DFT results

* URuSn5 (P4/mmm): MACE-MPA-0 (machine-learned potential) heat of formation -0.13 eV/atom
* KO2Yb (R-3m): DFT-PBEsol CBM effective mass 0.63 m0